Computed values

With G0W0@HSE06, we obtain for ZnMnO2 (I-42d) (start: HSE06) a bandgap from single-shot GW on top of HSE06 of 2.96 eV, a spin-conserving Eg^dir (G0W0/HSE06) of 2.98 eV, an exchange splitting of the conduction band minimum from G0W0 on top of HSE06 of 0.00 eV and a splitting between majority- and minority-spin valence band edges in HSE06-based G0W0 of 0.00 eV. Calculations on AuCl6Cs2I (C2/m, no. 12) with HSE06 under pressure (with r²SCAN's cells and pressures) yield a HSE06 hydrostatic gap deformation potential ∂Eg/∂ln V of 0.49 eV and a volume deformation potential aV of the smallest direct HSE06 gap of 0.31 eV. Calculations on ordered Na0.875Li0.125 (Pm-3, no. 200) with r²SCAN yield a V/N of 36 A^3/atom. With r²SCAN, we obtain for AsCrO4 (Cmcm, no. 63) a net spin moment of 0.0 μB per atom. With r²SCAN, we obtain for Li4NiCr3O8 (C2/m) (remark: the magnetic order is undecided) a maximum local moment m_max of 2.36 μ_B, a magnetization of 0.34 T, a Fermi-level spin polarization magnitude of 100 % and a ferromagnetic stabilization energy relative to the lowest competing magnetic order of -30 meV per magnetic atom. With r²SCAN+rVV10, we obtain for hexagonal La2O3 (P-3m1) an E_form of -3.7 eV per atom. Measurements on La2O3 (P-3m1) find a formation enthalpy of -1794 kJ/mol (A-type). Calculations on As2PSi3 (Amm2, no. 38) with r²SCAN yield an E_form of -0.1 eV per atom. Calculations on Bi2O3 (Cm, no. 8) with optB86b-vdW yield a net spin moment of 0.0 μB per atom. Calculations on B4Cr2Mn (Immm, no. 71) with r²SCAN yield a net spin moment of 0.0 μB per atom. With r²SCAN+rVV10, we obtain for Bi2La2O12Th3 (I4/mmm, no. 139) a volumetric mass density of 8.78 g/cm^3 and a cohesive energy of 6.86 eV per atom. With r²SCAN+U, we obtain for Ba3CrFe4O12 (C2, no. 5) a volumetric mass density of 4.47 g/cm^3. With r²SCAN, we obtain for ordered Li2Cd3Se2.5S1.5 (P-4m2, no. 115) a modulus of rigidity (G) of 19 GPa and a Young's modulus of 50 GPa. Calculations on P2BrCl7 (Cm) with r²SCAN+D4 yield a V/N of 31 A^3/atom. With r²SCAN, we obtain for ReZn (R-3m, no. 166) a ΔE vs. competing phases of 14 meV per atom. With r²SCAN, we obtain for CuLaMg2 (Cmcm, no. 63) an E_form of -0.2 eV per atom. Calculations on Be2IrOs (Fm-3m, no. 225) with PBE yield a net spin moment of 0.0 μB per atom.